| Crystal | Symmetry | Theory | Result |
|---|---|---|---|
| trigonal rubidium magnesium chromium bromide (RbMgCrBr6) | P312 | PET-OMat-S (machine-learned potential) | C44 5.31 GPa; Poisson's ratio (Voigt–Reuss–Hill average) 0.290; polycrystalline P-wave velocity 2.626 km s⁻¹; polycrystalline transverse sound velocity 1.428 km s⁻¹; elastic Debye temperature θD 145.5 K |
| trigonal cesium manganese bismuth chloride (CsMnBiCl6) | P312 | PBEsol | C44 5.87 GPa; largest single-site spin moment (m_max) 4.437 μ_B; Poisson's ratio (Voigt–Reuss–Hill average) 0.343; polycrystalline P-wave velocity 2.578 km s⁻¹; polycrystalline transverse sound velocity 1.259 km s⁻¹; elastic Debye temperature θD 130.0 K |
| hexagonal titanium gold arsenide (Ti6AuAs2) | P-62m | PET-MAD-S 1.6 (machine-learned potential) | C44 82.14 GPa; Poisson's ratio (Voigt–Reuss–Hill average) 0.289; polycrystalline P-wave velocity 5.772 km s⁻¹; polycrystalline transverse sound velocity 3.144 km s⁻¹; elastic Debye temperature θD 409.4 K |
| tetragonal intermetallic Mg4AgIn5 | P4/mmm | PET-MAD-S 1.6 (machine-learned potential) | C44 9.89 GPa; Poisson's ratio (Voigt–Reuss–Hill average) 0.357; polycrystalline P-wave velocity 3.411 km s⁻¹; polycrystalline transverse sound velocity 1.610 km s⁻¹; elastic Debye temperature θD 192.7 K |
| cubic intermetallic FeCoPt6 | Fm-3m | r2SCAN | C44 121.4 GPa; largest single-site spin moment (m_max) 3.523 μ_B; Poisson's ratio (Voigt–Reuss–Hill average) 0.324; polycrystalline P-wave velocity 4.533 km s⁻¹; polycrystalline transverse sound velocity 2.312 km s⁻¹; elastic Debye temperature θD 315.6 K |
| rhombohedral magnesium zirconium nitride (MgZr2N) | R3m | PET-MAD-S 1.6 (machine-learned potential) | C44 31.53 GPa; Poisson's ratio (Voigt–Reuss–Hill average) 0.285; polycrystalline P-wave velocity 5.599 km s⁻¹; polycrystalline transverse sound velocity 3.072 km s⁻¹; elastic Debye temperature θD 388.6 K |
| cubic intermetallic RhIn2 | Fm-3m | LDA | C44 33.42 GPa; Poisson's ratio (Voigt–Reuss–Hill average) 0.373; polycrystalline P-wave velocity 4.214 km s⁻¹; polycrystalline transverse sound velocity 1.896 km s⁻¹; elastic Debye temperature θD 234.2 K |
| tetragonal intermetallic Ti4RhAg | P4/mmm | SevenNet-0 (machine-learned potential) | C44 34.57 GPa; Poisson's ratio (Voigt–Reuss–Hill average) 0.396; polycrystalline P-wave velocity 5.041 km s⁻¹; polycrystalline transverse sound velocity 2.094 km s⁻¹; elastic Debye temperature θD 276.5 K |